Simulation summary

Q: What does PBEsol give for Co3Cu5 in P4/mmm?
A: The bulk modulus is 190 GPa.

Task: estimate the r²SCAN+U result for Ti2O3 in Pbcn, orthorhombic.
Answer: bulk modulus 209 GPa
Measurements on Ti2O3 (α-Al2O3 type, R-3c) find a bulk modulus of 206.1 GPa (300 K, isothermal, Hill average of single-crystal constants, ultrasonic pulse).

Task: estimate the PBEsol result for Mn3Zn3C in Pbcm, orthorhombic.
Answer: bulk modulus 149 GPa

Task: estimate the r²SCAN result for TlOsO3 in R-3.
Answer: bulk modulus 32 GPa

Task: estimate the r²SCAN result for ScMn2Si in C2, monoclinic.
Answer: bulk modulus 90 GPa

Task: estimate the r²SCAN result for Pa2AlC2 in Pnma.
Answer: bulk modulus 144 GPa

Q: What does r²SCAN give for BaB4O7 in Pmn21, orthorhombic?
A: The bulk modulus is 169 GPa.

Q: What does r²SCAN+U give for CrRuO4 in I41md?
A: The bulk modulus is 218 GPa.

Task: estimate the PBEsol result for Cr2GeC in P63/mmc, hexagonal.
Answer: bulk modulus 215 GPa
Measurements on Cr2GeC (MAX 211) find a bulk modulus of 182 GPa (anvil cell compression).

Q: What does r²SCAN+rVV10 give for Na4CdO3 in Imm2, orthorhombic?
A: The bulk modulus is 60 GPa.

Task: estimate the r²SCAN result for TiMnH in Pmma, orthorhombic.
Answer: bulk modulus 107 GPa

Q: What does r²SCAN+rVV10 give for BrF in Cmc21?
A: The bulk modulus is 11 GPa.

Task: estimate the r²SCAN result for SiI4 in Pbcn, orthorhombic.
Answer: bulk modulus 3 GPa

Q: What does r²SCAN give for AlV8N9 in R-3m, rhombohedral?
A: The bulk modulus is 346 GPa.

Task: estimate the r²SCAN result for ZrO2 in C2/m, monoclinic.
Answer: bulk modulus 99 GPa
Experiment gives ZrO2 (phase not stated) a bulk modulus of 212 GPa.

Task: estimate the r²SCAN result for Nb5Ga3 in I4/mcm.
Answer: bulk modulus 176 GPa

Q: What does r²SCAN give for YMn3O5 in R-3m, rhombohedral?
A: The bulk modulus is 146 GPa.

Task: estimate the r²SCAN+rVV10 result for Ni2N3O3F7 in P1.
Answer: bulk modulus 38 GPa

Task: estimate the r²SCAN result for NaAcAlNbO6 in R3, rhombohedral.
Answer: bulk modulus 188 GPa

Task: estimate the r²SCAN+rVV10 result for rutile TeO2.
Answer: bulk modulus 164 GPa
In experiments on TeO2 (paratellurite, P41212), the bulk modulus is 44.4 GPa (powder, isothermal, diamond anvil cell XRD).

Task: estimate the r²SCAN result for LaTa7O19 in P-6c2, hexagonal.
Answer: bulk modulus 201 GPa

Q: What does r²SCAN give for MgMn3Ni4 in P4/mmm, tetragonal?
A: The bulk modulus is 136 GPa.

Q: What does r²SCAN give for V2NiH6 in Immm, orthorhombic?
A: The bulk modulus is 136 GPa.

Q: What does r²SCAN+U give for Li2CrNbV2O8 in C2/c, monoclinic?
A: The bulk modulus is 124 GPa.